Computed values

Si substituting for Ti at the (101) twin boundary in C54 TiSi2, 1.24 solute atoms per square nanometre, a-axis shortest, c-axis longest by r2SCAN (remark: not checked against measurements) => segregation energy at the most favourable site relative to the corresponding bulk TiSi2 site, negative if bound -0.54 eV